- HCOOH on Rh(111) at an initial Cp coverage of 1.3 nm⁻², surface cell area 1.57 nm²: r²SCAN+rVV10//rev-vdW-DF2 (remark: the same calculation in rev-vdW-DF2 missed its lab check on clean surfaces; an adsorbed state may be short-lived; the slab's lower magnetic state isn't used; the clean surface's cell may differ in width) ΔΔE_ads vs. clean surface (positive = weaker binding) 0.06 eV
- H2O on the (110) surface of molybdenum precovered with 4.5 N(CH3)2 species per nm², surface cell area 1.12 nm²: r²SCAN+rVV10//rev-vdW-DF2 (remark: the same calculation in rev-vdW-DF2 missed its lab check on clean surfaces; it binds differently on the clean surface) ΔΔE_ads vs. clean surface (positive = weaker binding) 0.45 eV
- Ru(CH3NC(CH3)NCH2)(Me-amd)(CO)2 adsorbed on Ru(0001) precovered with 12.6 Si per nm², 1.59 nm² cell, Me-amd: N,N'-dimethylacetamidinate: r²SCAN+rVV10//rev-vdW-DF2 (remark: the same calculation in rev-vdW-DF2 missed its lab check on clean surfaces; the surface itself rearranges; the layer rearranges into a higher form than its reference, and a lower one may exist; an adsorbed state may be short-lived; the layer has a lower arrangement that the search missed; the search may have missed a lower arrangement of the layer; the clean surface was searched harder than the layer; it binds differently on the clean surface) ΔΔE_ads vs. clean surface (positive = weaker binding) 1.79 eV
- SiH2I2 adsorbed on Si-terminated Mo3Si(110) with 8.9 × 10¹⁴ atoms/cm² of predeposited Si, surface cell area 1.35 nm²: optB88-vdW//rev-vdW-DF2 (remark: the same calculation in rev-vdW-DF2 missed its lab check on clean surfaces; an adsorbed state may be short-lived; it may split as it lands; it binds differently on the clean surface) ΔΔE_ads vs. clean surface (positive = weaker binding) 0.99 eV